Computed values

Task: estimate the r2SCAN result for ZnAl2 [I4/mmm].
Answer: mean Bader charge (Zn) -0.55 e and mean Bader charge (Al) 0.28 e

Q: What does r2SCAN+rVV10 give for EuPSe$_3$ [P2$_1$/c, No. 14]?
A: The mean Bader charge (Eu) is 1.50 e, the mean Bader charge (P) is 0.40 e and the mean Bader charge (Se) is -0.63 e.

Task: estimate the r2SCAN+rVV10 result for AuK$_7$H$_5$ [Cmcm, No. 63].
Answer: mean Bader charge (K) 0.74 e, mean Bader charge (Au) -1.24 e and mean Bader charge (H) -0.79 e

Q: What does r2SCAN give for CoSc$_3$ [Pnma, No. 62]?
A: The mean Bader charge (Sc) is 0.98 e and the mean Bader charge (Co) is -2.95 e.

Task: estimate the r2SCAN result for V$_3$B$_4$ [Immm, No. 71].
Answer: mean Bader charge (V) 1.16 e and mean Bader charge (B) -0.87 e

Task: estimate the r2SCAN+rVV10 result for NpPaK$_2$S$_4$ [P2/m, No. 10].
Answer: mean Bader charge (K) 0.79 e, mean Bader charge (Pa) 2.05 e, mean Bader charge (Np) 1.79 e and mean Bader charge (S) -1.36 e

Task: estimate the r2SCAN+U result for CrAlCdO$_4$ [P4$_1$22, No. 91].
Answer: mean Bader charge (Cd) 1.27 e, mean Bader charge (Al) 2.58 e, mean Bader charge (Cr) 1.85 e and mean Bader charge (O) -1.43 e

Task: estimate the r2SCAN result for AuCuPd$_3$ [C2/c, No. 15].
Answer: mean Bader charge (Pd) -0.04 e, mean Bader charge (Cu) 0.35 e and mean Bader charge (Au) -0.22 e